Calculated properties

compound & symmetry & system & theory & remark & result \\
\hline
gaseous BF(NH3) & - & name: amminefluoroboron & binary-encounter-Bethe (BEB) theory on G0W0 levels//ωB97X-D3(BJ) & not checked against measurements & total electron-impact ionization cross section at 10 eV 0.0280 Å²; total electron-impact ionization cross section at 12 eV 0.340 Å²; total electron-impact ionization cross section at 15 eV 0.972 Å²; total electron-impact ionization cross section at 20 eV 2.10 Å²; total electron-impact ionization cross section at 30 eV 4.06 Å²; total electron-impact ionization cross section at 50 eV 5.81 Å² \\
complex of one oxygen vacancy and 2 hydrogen atoms near the interface of orthorhombic-phase HfO₂(100) on amorphous SiO₂ & - & 0.7 Å into the orthorhombic HfO2 from interface 1 & TASK & one site in one model; the passivant doesn't stay bonded at the defect; its depth differs with its charge; the same calculation in HSE06 missed its lab check & transition level above valence band of orthorhombic HfO2 (+4/+2) 1.83 eV \\
a Si vacancy with added H near the interface of Si2N2O on Si(001) & - & 3.5 Å into the Si from interface 1 & HISS & one site in one model; a broken-symmetry spin state; the same calculation in HSE06 missed its lab check & transition level above valence band of Si (+1/0) 0.08 eV; transition level above valence band of Si (0/-1) 1.08 eV \\
w-AlN & - & substitutional Sb impurity at the N site, net spin 3 μB at charge +3 and 2 μB at charge +2 & DD-r2SCAN & the spin is unsure; such values missed their lab check & emission width at 0 K (electron capture at charge +3) 0.51 eV; emission width at 0 K (hole capture at charge +2) 0.48 eV \\
AlAs & F4̄3m & in biaxial tension in (111), equal strains in the plane, free along its normal & DFT (r2SCAN) & - & volume change (at 0.8% biaxial strain) 1.2 %; volume change (at 2% biaxial strain) 3.1 %; volume change (at 4% biaxial strain) 6.2 %; volume change (at 6% biaxial strain) 9.5 %; volume change (at 8% biaxial strain) 12.8 %; volume change (at 10% biaxial strain) 16.3 % \\
the transition state of the gas-phase protolysis Pt(MeCp)(CH3)2Cl + HCl → Pt(MeCp)(CH3)Cl2 + CH4 & - & singlet path, step 2 of 2 & ωB97X-D3(BJ) & - & Pt-C distance (bond that the reaction breaks) 2.74 Å; Pt-C Mayer bond order (bond that the reaction breaks) 0.26; H-Cl distance (bond that the reaction breaks) 2.42 Å; H-Cl Mayer bond order (bond that the reaction breaks) 0.07; Pt-Cl distance (bond that the reaction forms) 3.39 Å; Pt-Cl Mayer bond order (bond that the reaction forms) 0.24 \\
gas-phase ligand exchange Rh(Me-amd)(CO)2 + Zn(C2H5)2 → Rh(C2H5)(CO)2 + Zn(Me-amd)(C2H5) & - & Me-amd: N,N'-dimethylacetamidinate & PBE0-D3(BJ)//ωB97X-D3(BJ) & not checked against measurements; the saddle lies below the separated products & activation enthalpy at 298 K (from separated reactants, singlet path) -3.2 kJ/mol \\
Ta₂N & P3̄1m & Ge diffusing interstitially & RPBE on r2SCAN geometries & not checked against measurements; a lower, disordered structure isn't counted & migration barrier (within the (001) plane) 1.67 eV; migration barrier (in all three dimensions) 2.17 eV; solution energy at the highest saddle (against bulk Ge) 6.94 eV; energy of the true interstitial above the lowest form, where it takes a host atom's site 0.43 eV; migration barrier as a true interstitial, never resting on a host atom's site 1.24 eV \\
Si(110) with each surface Si atom capped by one hydrogen atom & - & reaction Si-H* + AlMe3 → Si-AlMe2* + CH4 (ligand exchange on a hydrogen-ended surface), 1.25 nm² cell & transition-state theory on HSE06-D3(BJ)//r2SCAN+rVV10 & not checked against measurements & log10 of the rate of crossing the barrier in s⁻¹ (from the gas at 1 Torr, per free site, 100 °C) -8.3; log10 of the rate of crossing the barrier in s⁻¹ (from the gas at 1 Torr, per free site, 200 °C) -6.5; log10 of the rate of crossing the barrier in s⁻¹ (from the gas at 1 Torr, per free site, 300 °C) -5.3; log10 of the rate of crossing the barrier in s⁻¹ (from the gas at 1 Torr, per free site, 400 °C) -4.5; log10 of the rate constant of crossing the barrier in s⁻¹ (from the adsorbed state, 100 °C) -2.2; log10 of the rate constant of crossing the barrier in s⁻¹ (from the adsorbed state, 200 °C) 1.0 \\
amorphous mixed oxide of indium, gallium and zinc in the atomic proportions 2:3:1 & - & O atom (neighbours Ga at 1.96 Å (which has 5 O), Zn at 2.06 Å (5 O), In at 2.11 Å (5 O), In at 2.32 Å (5 O); 2.42 Å from the defect) at an O vacancy (charge +2; the missing O was bonded to 2 In, 1 Ga and 1 Zn; nearest metals In at 2.1 Å, Ga at 2.2 Å, In at 2.3 Å, Zn at 2.6 Å and In at 3.2 Å) & HSE06 on r2SCAN geometries & such values missed their lab check; a learned potential made the glass; the sign means little, as η is near 1 & quadrupole coupling C_Q of ¹⁷O 2.28 MHz; field-gradient asymmetry η 0.99 \\
Zn₂SnO₄ (P₄₁₂₂) with 12.5% Ti substitution for Zn (3.1×10²¹ cm⁻³) & - & periodic array of neutral dopants, site beside 6 O, at the undoped r2SCAN lattice, no spin-orbit coupling & TASK on r2SCAN geometries & not checked against measurements; dopant states pin the Fermi level, so the carrier count is an estimate; the valence band edge is ill-defined & mean energy of the third-lowest majority-spin Ti d level in the conduction band (above the valence band edge) 4.69 eV; bottom of the third-lowest majority-spin Ti d level in the conduction band (above the valence band edge) 4.33 eV; top of the third-lowest majority-spin Ti d level in the conduction band (above the valence band edge) 5.04 eV; filling of the third-lowest majority-spin Ti d level in the conduction band 3 %; share on Ti of the third-lowest majority-spin Ti d level in the conduction band 76 % \\
alpha-quartz SiO₂ & - & defect pair of a substitutional Ga impurity at the Si site and a Li interstitial defect, charge +1, spin 1/2, about C1 symmetry, nucleus: O with 2 Si at 1.59 to 1.64 Å, 2.54 Å from the atom with the most spin & DD-PBE0 on HSE06 geometries & HSE06, which gave the structure, may spread the hole too far & isotropic ¹⁷O hyperfine coupling a -3.59 MHz; axial ¹⁷O hyperfine coupling b (A∥ = a + 2b) -7.56 MHz; quadrupole coupling eQVzz/h of ¹⁷O -5.35 MHz; net spin on the atom (in its Voronoi cell) 0.037 electrons \\
uncovered (101̄0) surface of hexagonal wurtzite-type ZnO & - & ordered monolayer of the alcohol C18H38O (R-OH → RO* + H*, R = octadecyl, H* on a surface anion), 4.47 molecules per nm², 3 per cell & optB88-vdW on rev-vdW-DF2 geometries & not checked against measurements; protons moved, so the layer isn't quite the equation's product & reaction energy per molecule (from the uncoated surface and the gas, negative if favourable) -3.54 eV \\
amorphous La2Si2O7 & - & reaction Si-O + NH3 → Si-NH2 + H-O of one molecule with one Si-O bond, lowest found in a search over such bonds & r2SCAN+rVV10 & barely checked against measurements; a learned potential made the glass; probably about 0.2 eV too low, to judge by coupled cluster on molecules; the search is unsure in glasses with a metal; includes a lasting rearrangement of the glass & transition-state energy (relative to the free gas and the empty glass) 0.39 eV \\
CdS:Ga (wurtzite, P63mc) with Ga_Cd on 6.25% of the Cd sublattice, 1.2×10²¹ cm⁻³ & - & periodic array of neutral dopants, at the undoped r2SCAN+rVV10 lattice, no spin-orbit coupling & HSE06 on r2SCAN geometries & this method missed its lab check; the Fermi level is uncertain & Fermi level above the valence band edge 3.248 eV; rise of the absorption edge 1.287 eV \\
gas-phase dissociation NbCl4(OSiMe3) → NbCl4 + OSiMe3 & - & - & PBE0-D3(BJ)//ωB97X-D3(BJ) & not checked against measurements & bond dissociation energy at 0 K 3.97 eV \\
bare β-Si₃N₄ (101̄0) surface & - & C atom (bonded to 2 H, C and S) of intact adsorbed EtSH, coverage 0.76 per nm² & HSE06 ΔSCF on r2SCAN+rVV10 geometries & not checked against measurements; less sure, as electrons probably drifted into a level that the hole pulls down & core-level C 1s binding-energy shift (relative to C bonded to 2 H, C and S in gaseous EtSH) 0.71 eV \\
HfN & Fm3̄m & Nb diffusing interstitially & PBEsol on r2SCAN geometries & not checked against measurements & migration barrier (in all three dimensions) 1.42 eV; solution energy at the highest saddle (against bulk Nb) 12.73 eV \\
bare TiO₂(110) in the rutile structure & - & ordered monolayer of the carboxylic acid C11H5F17O2 (R-COOH → RCOO* + H*, R = 1H,1H,2H,2H-perfluorodecyl, H* on a surface anion) & r2SCAN+rVV10 on rev-vdW-DF2 geometries & not checked against measurements; sensitive to the slab's thickness; a small difference, which magnifies errors; at one density or more, protons moved, so the layer isn't quite the equation's product & reaction energy per added molecule (on going from 2.61 to 3.49 per nm², negative if favourable) -1.6 eV \\
Hf segregated at the Σ5 (210)[001] symmetric tilt grain boundary in fcc Cu & - & substituting on the most compressed Cu site, one solute atom per 0.86 nm² & DFT (r2SCAN) & this method missed its lab check & segregation energy from a substitutional site in bulk Cu (negative if bound) 0.03 eV \\
interstitial O near the Al₂O₃/GaN(0001) interface & - & 3.8 Å into the amorphous Al2O3 from interface 1, the Ga face, (0001), of GaN against Al2O3, bonded to 2 Al + 1 O at charge 0, bonded to 3 Al at charge -2 & HISS & one site in one model; the same calculation in HSE06 missed its lab check & transition level above valence band of GaN (0/-2) 1.42 eV \\
the aqueous cleavage of the Si-Si bond of SiH(SiH3)2-SiH3 (a cluster model of silicon) by F⁻ & - & 6 further explicit waters, etchant at 1 mol/L, direct path with no adduct & r2SCAN-D4/SMD//B3LYP-D4 & this method missed its lab check; the change with temperature is unreliable & log10 of the Eyring rate per bond in s⁻¹ (80 °C, 1 mol/L of etchant) -6.4 \\
fluorinated m-HfO₂(001) with 7.6 bridging F/nm² & - & Cl atom (bonded to Hf of the surface) of reacted SiCl4 (split into Cl3Si (on Hf and O) and Cl (on Hf)), coverage 0.95 per nm² & HSE06 ΔSCF on r2SCAN+rVV10 geometries & its lab check passed, but had no case like this; one of several forms of this termination; the surface is metastable, as it has a lower form; other products may be lower & core-level Cl 2p3/2 binding energy (from the vacuum level of the adsorbate-free surface, calibrated to one measured line) 203.68 eV \\
amorphous In-Ga oxide (In:Ga = 1:2) & - & O atom (bonded to 1 In and 2 Ga; 2.62 Å from the defect) at an O vacancy (charge 0; the missing O was bonded to 3 Ga; nearest metals Ga at 1.5 Å, Ga at 1.5 Å, Ga at 2.4 Å, Ga at 3.0 Å and Ga at 3.0 Å) & DFT (r2SCAN) & such values missed their lab check; a learned potential made the glass & quadrupole coupling C_Q of ¹⁷O 4.58 MHz; field-gradient asymmetry η 0.07 \\